* solid Rh(C5H4NO2)(CO)2 (C5H4NO2 has SMILES O=c1ccccn1[O-]), molecular crystal, space group P21/c, 4 formula units per primitive cell: r2SCAN-D4//rev-vdW-DF2 (remark: the same calculation in rev-vdW-DF2 missed its lab check on differences between like compounds) static-lattice sublimation energy 106.9 kJ mol⁻¹, heat of sublimation at 298 K (approximated as static energy − 2RT) 101.9 kJ mol⁻¹, van der Waals (D4) contribution to the static-lattice sublimation energy 54.8 kJ mol⁻¹
* sublimation Rh2(C11H19N2)4(s) → Rh2(C11H19N2)4(g) (C11H19N2 has SMILES CC(C)(C)c1cc(C(C)(C)C)[n-]n1), molecular solid, C2/c, 2 f.u. per primitive cell: rev-vdW-DF2 (remark: this method missed its lab check on differences between like compounds; this functional's sublimation energies depend on the pseudopotentials) static-lattice sublimation energy 183.1 kJ mol⁻¹, latent heat of sublimation at 298 K 180.6 kJ mol⁻¹, static sublimation energy without molecular relaxation 188.3 kJ mol⁻¹, negative of the intramolecular strain energy in the crystal -5.1 kJ mol⁻¹
* solid Ga(C2H6Se)Cl3 (C2H6Se has SMILES C[Se]C), molecular crystal, space group Pbcm, 4 formula units per primitive cell: r2SCAN-D4//rev-vdW-DF2 (remark: the same calculation in rev-vdW-DF2 missed its lab check on differences between like compounds) static-lattice sublimation energy 98.5 kJ mol⁻¹, latent heat of sublimation at 298 K 93.0 kJ mol⁻¹, van der Waals (D4) contribution to the static-lattice sublimation energy 43.7 kJ mol⁻¹
* solid Ga(C11H24NOS)3 (C11H24NOS has SMILES CCN(CC)CC([O-])CSC(C)(C)C), molecular solid, P-1, 2 f.u. per primitive cell: rev-vdW-DF2 (remark: this method missed its lab check on differences between like compounds; this functional's sublimation energies depend on the pseudopotentials) static-lattice sublimation energy 213.2 kJ mol⁻¹, heat of sublimation at 298 K (approximated as static energy − 2RT) 208.2 kJ mol⁻¹, static sublimation energy without molecular relaxation 225.1 kJ mol⁻¹, negative of the intramolecular strain energy in the crystal -11.9 kJ mol⁻¹